Calculated properties

GeMgO4Zn [Imma, no. 74] | MACE-MPA-0 (machine-learned potential) | G_VRH: 63.52 GPa | Young's modulus (Voigt–Reuss–Hill average): 166.2 GPa | maximum zone-centre phonon frequency ω_max of the modelled cell: 626.8 cm^-1